{"compound": "low-density amorphous InGaZnO4 (5.24 g/cm³)", "system": "Zn atom (with a share of the trapped electrons; neighbours O at 2.01, 2.02 and 2.03 Å; nearest metal Zn at 2.56 Å; 1.86 Å from the defect) at an O vacancy holding one H (charge -1; as H on metal; the missing O was bonded to 1 In and 2 Zn; nearest metals In at 1.7 Å, Zn at 1.8 Å, Zn at 1.9 Å, Zn at 2.5 Å and Zn at 3.2 Å)", "method": "r2SCAN ΔSCF", "remark": "not checked against measurements; a learned potential made the glass; metals trap two of the electrons, and in HSE06 such forms are almost never as stable as charge +1; without the cell's charged background, about 0.2 eV higher per unit of positive charge", "Zn 2p XPS binding energy shift vs. the mean over Zn atoms in the defect-free film [eV]": 0.14}
{"compound": "non-crystalline In–Ga–Zn oxide with [In]:[Ga]:[Zn] = 2:1:1", "system": "Zn atom (with a share of the trapped electrons; neighbours O at 1.94 and 2.07 Å; H at 1.77 Å; nearest metal In at 2.56 Å; 1.47 Å from the defect) at an O vacancy holding one H (charge -1; as H on metal; the missing O was bonded to 2 In and 2 Zn; nearest metals Zn at 1.5 Å, Zn at 2.1 Å, In at 2.5 Å, In at 2.5 Å and In at 2.9 Å)", "method": "r2SCAN ΔSCF", "remark": "not checked against measurements; a learned potential made the glass; it may ionize in a larger cell; metals trap two of the electrons, and in HSE06 such forms are almost never as stable as charge +1; includes a lasting rearrangement of the glass; without the cell's charged background, about 0.2 eV higher per unit of positive charge", "Zn 2p XPS binding energy shift vs. the mean over Zn atoms in the defect-free film [eV]": 0.24}
{"compound": "amorphous In-Zn-O with In:Zn = 1:3", "system": "Zn atom (with a share of the trapped electrons; neighbours O at 1.97, 1.99 and 2.14 Å; nearest metal Zn at 2.54 Å; 1.82 Å from the defect) at an O vacancy (charge 0; the missing O was bonded to 1 In and 3 Zn; nearest metals Zn at 1.4 Å, Zn at 1.8 Å, In at 2.0 Å, Zn at 2.5 Å and Zn at 3.1 Å)", "method": "r2SCAN ΔSCF", "remark": "not checked against measurements; a learned potential made the glass; the structure isn't a minimum in HSE06", "Zn 2p XPS binding energy shift vs. the mean over Zn atoms in the defect-free film [eV]": 0.05}
{"compound": "amorphous In-Zn-O with In:Zn = 1:5", "system": "Zn atom (neighbours O at 1.98, 1.99 and 2.00 Å; H at 1.71 Å; nearest metal Zn at 3.00 Å; 1.71 Å from the defect) at an O vacancy holding one H (charge -1; as H on metal; the missing O was bonded to 4 Zn; nearest metals Zn at 1.8 Å, Zn at 1.9 Å, Zn at 2.4 Å, Zn at 2.6 Å and Zn at 3.2 Å)", "method": "r2SCAN ΔSCF", "remark": "not checked against measurements; a learned potential made the glass; it may ionize in a larger cell; metals trap two of the electrons, and in HSE06 such forms are almost never as stable as charge +1; without the cell's charged background, about 0.2 eV higher per unit of positive charge", "Zn 2p XPS binding energy shift vs. the mean over Zn atoms in the defect-free film [eV]": 0.51}
{"compound": "non-crystalline In–Ga–Zn oxide with [In]:[Ga]:[Zn] = 5:1:6", "system": "Zn atom (neighbours O at 1.98, 1.99, 2.15 and 2.16 Å; H at 1.74 Å; nearest metal Zn at 2.60 Å; 1.74 Å from the defect) at interstitial H (charge -1; as H on metal; nearest metals Zn at 1.7 Å, Zn at 1.7 Å, Zn at 1.8 Å, In at 2.9 Å and Zn at 3.3 Å)", "method": "r2SCAN ΔSCF", "remark": "not checked against measurements; a learned potential made the glass; usually not the lowest form at this charge; includes a lasting rearrangement of the glass; without the cell's charged background, about 0.2 eV higher per unit of positive charge", "Zn 2p XPS binding energy shift vs. the mean over Zn atoms in the defect-free film [eV]": 0.21}
{"compound": "amorphous InGaZn4O7 capped with amorphous Al2O3", "system": "Zn atom (bonded to 4 O at 1.90 to 2.16 Å and 1 Zn at 2.69 Å; 4.4 Å from the defect's centre; 4.4 Å into the amorphous InGaZn4O7 from the interface) at C on O's site with added H (charge +4; spin moment 1 μB; 1.6 Å into the amorphous InGaZn4O7 from the interface) in a stack", "method": "PBEsol ΔSCF on HSE06 geometries", "remark": "atoms' shifts narrowly missed their lab check; one small model of the interface; the mean of any spin-split line; includes a wider rearrangement of the stack; a lower structure may be missing", "Zn 2p binding energy shift with respect to the same atom without the defect [eV]": 1.08}
{"compound": "amorphous In-Ga-Zn oxide (In:Ga:Zn = 1:3:2)", "system": "Zn atom (with a share of the trapped electrons; neighbours O at 1.98, 1.99 and 2.02 Å; nearest metal Ga at 2.36 Å; 4.23 Å from the defect) at an O vacancy holding one H (charge -1; as H on metal; the missing O was bonded to 2 In, 1 Ga and 1 Zn; nearest metals Ga at 1.8 Å, In at 1.9 Å, Zn at 2.6 Å, In at 3.0 Å and Ga at 3.6 Å)", "method": "HSE06 ΔSCF on r2SCAN geometries", "remark": "not checked against measurements; a learned potential made the glass; it may ionize in a larger cell; metals trap two of the electrons, and in HSE06 such forms are almost never as stable as charge +1; without the cell's charged background, about 0.2 eV higher per unit of positive charge", "Zn 2p XPS binding energy shift vs. the mean over Zn atoms in the defect-free film [eV]": -0.98}
{"compound": "non-crystalline In–Ga–Zn oxide with [In]:[Ga]:[Zn] = 3:1:2", "system": "Zn atom (neighbours O at 1.93, 1.98 and 2.01 Å; H at 1.68 Å; nearest metal In at 2.98 Å; 1.68 Å from the defect) at interstitial H (charge -1; as H on metal; nearest metals Zn at 1.7 Å, In at 1.9 Å, Ga at 2.4 Å, Zn at 3.2 Å and In at 3.3 Å)", "method": "LAK ΔSCF on r2SCAN geometries", "remark": "not checked against measurements; a learned potential made the glass; usually not the lowest form at this charge; without the cell's charged background, about 0.2 eV higher per unit of positive charge", "Zn 2p XPS binding energy shift vs. the mean over Zn atoms in the defect-free film [eV]": -0.04}